DFT results

tetragonal chromium(II) hydride (No. 139), (100) surface plane, CrH₂ termination above CrH₂ / r2SCAN / specific surface energy: 1.19 J m-2